Within DD-PBE0 on HSE06 geometries, a nearest-neighbor Zn(Al)–Si(Al) pair in 2H-aluminum nitride (charge +1, spin 1/2, about C1 symmetry, nucleus: Al with 4 N at 1.87 to 1.90 Å, 1.9 Å from the atom with the most spin) (remark: the isotropic part lacks core polarization) is found to have an isotropic ²⁷Al hyperfine coupling a of -23.4 MHz and an axial ²⁷Al hyperfine coupling b (A∥ = a + 2b) of 0.99 MHz. Zn on Al's site next to interstitial Cu in α-Al2O3 in R-3c (charge +1, spin 1/2, about C1 symmetry, nucleus: Al with 6 O at 1.83 to 1.97 Å and 1 Cu at 2.28 Å, 2.28 Å from the atom with the most spin) was studied in r²SCAN on HSE06 geometries (remark: the isotropic part lacks core polarization), where its isotropic ²⁷Al hyperfine coupling a equals -5.00 MHz and its axial ²⁷Al hyperfine coupling b (A∥ = a + 2b) equals 0.83 MHz.